DFT results

1. Rh (001) deposited on LiF (110): r²SCAN+rVV10 interfacial spacing d 2.36 Å